Simulation summary

Q: What does PET-OMAD-S (machine-learned potential) give for In6P3As2Sb in P-4m2, #115 (remark: without LO-TO splitting)?
A: The highest Γ-point phonon frequency is 309 cm⁻¹.